Simulation summary

Q: What does r²SCAN give for the N-decorated V_O near the interface of amorphous Al₂O₃ on ZnO(112̄0) (at a depth of 0.5 Å in the ZnO from interface 1) (remark: one site in one model; one charge is only metastable; the same calculation in HSE06 missed its lab check)?
A: The Fermi level position above the ZnO VBM where the stable charge state changes between +1 and 0 is -0.21 eV.